We ran CCSD(T)//ωB97X-D3(BJ) on the gas-phase dissociation Hf(iPr)Cl3 → Hf(iPr)Cl2 + Cl (remark: not checked against measurements) and found that its bond dissociation energy at 0 K is 5.48 eV.
We ran r²SCAN on an O atom (bonded to 2 Ga and 1 Zn; 3.34 Å from the defect) at an O vacancy (charge +2; the missing O was bonded to 3 Ga and 1 Zn; nearest metals Ga at 2.4 Å, Ga at 2.4 Å, Ga at 2.5 Å, Zn at 2.7 Å and Zn at 3.0 Å) in amorphous Ga-Zn-O with Ga:Zn = 2:1 (remark: such values missed their lab check; a learned potential made the glass; includes a lasting rearrangement of the glass) and found that its quadrupole coupling C_Q of ¹⁷O is 5.26 MHz and its field-gradient asymmetry η is 0.82.
When the Mn adatom defect in free-standing monolayer MoS2 (2H phase) is calculated with HSE06 (remark: such sites, shapes and spins missed their lab check), the net spin moment (charge +2) is 5 μB, the distance from the Mn atom to its nearest neighbour, S (charge +2) is 2.39 Å, the height of the Mn atom above the sheet's outer atomic plane (charge +2) is 1.50 Å, the Bader charge of the Mn atom (charge +2) is 1.30 e, the net spin moment (charge +1) is 6 μB and the distance from the Mn atom to its nearest neighbour, S (charge +1) is 2.61 Å.
We ran HSE06 on a vacancy of B in h-BN (P63/mmc) (at the measured lattice, charge 0, spin 1/2, about C2v symmetry, nucleus: N with 3 B at 1.45 to 1.46 Å, 4.42 Å from the atom with the most spin, mean of 2 alike) (remark: may be spin-contaminated) and found that its net p spin on the atom (in its PAW sphere) is -0.031 electrons.
When the vacancy–sulfur complex (V_Zn–S_O) in ZnO (charge +1, spin 1/2, about C1 symmetry, nucleus: Zn with 3 O at 1.95 to 1.96 Å and 1 S at 2.42 Å, 2.42 Å from the atom with the most spin) is calculated with HSE06 (remark: the isotropic part lacks core polarization), the principal ⁶⁷Zn hyperfine value (smallest in size) is -6.85 MHz, the principal ⁶⁷Zn hyperfine value (middle in size) is -9.18 MHz and the principal ⁶⁷Zn hyperfine value (largest in size) is -9.53 MHz.
We ran ωB97X-D3(BJ) on the gas-phase protolysis MnCp2 + CH3SH → Mn(CH3S)Cp + CpH (remark: a ground state's spin is unsure) and found that its reaction entropy at 298 K and 1 bar is 23.0 J/(mol K) and its zero-point contribution to the reaction enthalpy is 7.1 kJ/mol.
We ran DD-PBE0 on HSE06 geometries on the silicon–calcium complex (Si_Hf–Ca_Hf) in baddeleyite-type HfO2 (charge -1, spin 1/2, about C1 symmetry, nucleus: O with 1 Si at 1.83 Å and 2 Hf at 2.12 Å, 2.48 Å from the atom with the most spin) (remark: this charge is never the stable one) and found that its isotropic ¹⁷O hyperfine coupling a is -2.90 MHz, its axial ¹⁷O hyperfine coupling b (A∥ = a + 2b) is -3.35 MHz, its quadrupole coupling eQVzz/h of ¹⁷O is -2.83 MHz and its net spin on the atom (in its Voronoi cell) is 0.017 electrons.
When a Zn atom (bonded to 5 O; to 4 O without the defect; 2.67 Å from the defect) at interstitial H (charge -1; as a hydroxyl; nearest metals Zn at 2.5 Å, In at 2.5 Å, Zn at 2.6 Å, In at 2.7 Å and Zn at 2.7 Å) in amorphous In-Zn oxide (In:Zn = 1:3) is calculated with r²SCAN (remark: such values missed their lab check; a learned potential made the glass; it may ionize in a larger cell; metals trap two of the electrons, and in HSE06 such forms are almost never as stable as charge +1), the quadrupole coupling C_Q of ⁶⁷Zn is 26.2 MHz and the field-gradient asymmetry η is 0.35.
We ran LAK on r²SCAN geometries on an O atom (bonded to 1 Ga and 3 Zn; 3.08 Å from the defect) at interstitial H (charge +1; as a hydroxyl; nearest metals Zn at 2.3 Å, Zn at 2.5 Å, Zn at 2.5 Å, Zn at 2.6 Å and Ga at 2.8 Å) in amorphous oxide with a metal composition of In:Ga:Zn = 2:1:3 (remark: such values missed their lab check; a learned potential made the glass) and found that its quadrupole coupling C_Q of ¹⁷O is 2.63 MHz.
We ran harmonic transition-state theory on r²SCAN+rVV10//rev-vdW-DF2 on CH2C(C)CH2* → CH2C(C)CH* + H* on the Al-terminated D0₂₃ ZrAl3(110) surface (remark: the same calculation in rev-vdW-DF2 missed its lab check on barriers) and found that its log10 of the forward rate constant in s⁻¹ (200 °C) is -0.7, its log10 of the forward rate constant in s⁻¹ (300 °C) is 1.7, its log10 of the forward rate constant in s⁻¹ (400 °C) is 3.4 and its log10 of the backward rate constant in s⁻¹ (300 °C, per site at unit coverages) is 1.3.
We ran PBEsol ΔSCF on r²SCAN+rVV10 geometries on a C atom (in C2H5; bonded to 2 H and C, and to Pt of the surface; one of 2 alike) of reacted AlEt3 (split into C2H5Al (on Pt) and 2 × C2H5 (on Pt)) on uncovered (111) face of platinum (coverage 0.94 per nm²) (remark: its lab check passed, but had no case like this; other products may be lower) and found that its core-level C 1s binding energy (from the Fermi level, calibrated to one measured line) is 283.35 eV.
We ran DD-r²SCAN on B on Al's site next to Hf on Al's site in wurtzite AlN (P63mc) (in its lowest form at each charge) (remark: the spin is unsure; not checked against measurements) and found that its lowest principal value of the elastic dipole (positive if it expands the crystal) (charge -1, Fermi level at the valence band top) is -3.4 eV, its middle principal value of the elastic dipole (positive if it expands the crystal) (charge -1, Fermi level at the valence band top) is 9.0 eV and its highest principal value of the elastic dipole (positive if it expands the crystal) (charge -1, Fermi level at the valence band top) is 19.9 eV.